DFT results

formula	symmetry	system	functional	result
L21 LuCu₂In	-	-	PBEsol	density of states within about 0.4 eV of the Fermi energy 0.331 states/eV per atom
In3P2Sb	I-4m2	(100) surface, 6.5 Å film	MACE-MPA-0 (machine-learned potential)	surface energy γ 0.47 J/m²
Hf2Ta3NbC6	Pm	B substituting for C (site 2 of 6), 1 in 12	PBEsol	density of states within about 0.4 eV of the Fermi energy 0.280 states/eV per atom
CaZnPI	R3m	neutral P vacancy, 28-atom cell	PBE	average outward movement of the atoms coordinating the defect site -0.112 angstrom; max. displacement of host atoms 0.130 angstrom
Ga4P2AsSb	R3m	(11-20) surface, 10.2 Å film	r2SCAN	surface energy γ 0.63 J/m²
InGaMgO₄ (11-20) surface	R3m	8.3 Å thick film	optB86b-vdW	conduction band minimum below the vacuum level 4.17 eV
SnSiO4	C2221	(110) surface, 15.8 Å film	PBE	surface energy γ 0.53 J/m²
Ba₂IrO₄	I4/mmm	neutral oxygen vacancy defect (next to 2 Ir), 35-atom host supercell	r2SCAN	density of states within about 0.4 eV of the Fermi energy 0.486 states/eV per atom
YSc5N6	C2/m	Zr substituting for Sc (site 3 of 3), 1 in 15	LDA	theoretical E_gap (HOMO-LUMO) 0.000 eV
TiGeSi	Fdd2	(010) surface, 4.3 Å film	PBEsol	vacuum work function 4.21 eV
Zr₂InC MAX phase (11-20) surface	-	5.0 Å thick film	PBEsol	average nearest-neighbor distance ⟨dNN⟩ 2.406 angstrom; film thickness (nucleus to nucleus) 3.146 angstrom; minimum nearest-neighbour distance 2.160 angstrom
YAlO3	R32	neutral Y vacancy, 40-atom cell	r2SCAN+D3(BJ)-ATM	theoretical maximum gap around the Fermi energy 4.056 eV; theoretical E_gap (HOMO-LUMO) 0.581 eV
VNbO₄ (100) surface	Imm2	8.0 Å thick film	PBE	surface energy γ 0.47 J/m²
ScBS3	I-4m2	-	PBEsol	lattice parameter along the a axis 3.401 angstrom; c 14.65 angstrom; crystal density 2.978 g/cm3; average nearest-neighbor distance ⟨dNN⟩ 2.170 angstrom; minimum nearest-neighbour distance 2.013 angstrom
Ba₂N (11-20) surface	R-3m	9.8 Å thick film	LDA	density of states within about 0.2 eV of the Fermi energy 0.404 states/eV per atom
CoNi₃Si₈	Pm-3m	neutral silicon vacancy defect, 24-atom host supercell	PBEsol	density of states within about 0.4 eV of the Fermi energy 0.264 states/eV per atom